DFT results

When I1 K1 O6 Pt1 (P312) (+0.75% (11-20) biaxial strain) is calculated with DFT-PBEsol, the energy relative to the unstrained structure is 0.515 meV atom⁻¹ and the mean biaxial stress (tension positive) is 0.702 GPa.
We ran MACE-MPA-0 (machine-learned potential) on strontium pyroantimonate (Imma) (-0.8% (001) biaxial strain) and found that its energy relative to the unstrained structure is 1.600 meV atom⁻¹ and its mean biaxial stress (tension positive) is -2.303 GPa.
When C4 Si3 Ti1 (P3m1) (uniaxial strain ∥ [1-100]: +1.6%) is calculated with GFN1-xTB (tight binding), the energy relative to the unstrained structure is 2.644 meV atom⁻¹ and the tension-positive uniaxial stress is 4.681 GPa.
When monoclinic aluminum niobate (C2/m) (-1% (001) biaxial strain) is calculated with DFT (LDA), the energy relative to the unstrained structure is 3.014 meV atom⁻¹ and the mean biaxial stress (tension positive) is -4.250 GPa.
When Al2 As1 Sb1 (P3m1) (-1% (0001) biaxial strain) is calculated with LDA+SOC, the energy relative to the unstrained structure is 2.320 meV atom⁻¹ and the mean biaxial stress (tension positive) is -1.427 GPa.
We ran r²SCAN+D4 on delafossite copper aluminum oxide (R-3m) (uniaxial strain ∥ [11-20]: -0.8%) and found that its energy relative to the unstrained structure is 0.594 meV atom⁻¹ and its tension-positive uniaxial stress is -2.443 GPa.
When NaCl-type indium monoselenide (+1.5% (001) biaxial strain) is calculated with PBEsol+SOC (remark: doubtful: the k-mesh, or the interpolation on it, may be too coarse), the energy relative to the unstrained structure is 3.446 meV atom⁻¹ and the mean biaxial stress (tension positive) is 1.183 GPa.
We ran MACE-MPA-0 (machine-learned potential) on h-MgO (P63/mmc) (+1.5% biaxial strain in the (11-20) plane, other dimensions held) and found that its energy relative to the unstrained structure is 4.263 meV atom⁻¹ and its mean biaxial stress (tension positive) is 3.897 GPa.
When B1 magnesium selenide (uniaxial strain ∥ [111]: -1.5%) is calculated with PET-OMAD-S (machine-learned potential), the energy relative to the unstrained structure is 1.434 meV atom⁻¹ and the tension-positive uniaxial stress is -1.501 GPa.
When Ca1 Mg5 P4 (P-3m1) (+0.8% (0001) biaxial strain) is calculated with PBEsol+D3, the energy relative to the unstrained structure is 1.434 meV atom⁻¹ and the mean biaxial stress (tension positive) is 1.170 GPa.
We ran DFT-PBEsol on Ga2AlNP2 (Imm2) (-2% biaxial strain in the (001) plane) and found that its energy relative to the unstrained structure is 7.404 meV atom⁻¹ and its mean biaxial stress (tension positive) is -3.486 GPa.
When molybdenum diphosphide (Cmc21) (uniaxial strain ∥ [100]: -1%) is calculated with PET-OMat-S (machine-learned potential), the energy relative to the unstrained structure is 0.947 meV atom⁻¹ and the tension-positive uniaxial stress is -2.102 GPa.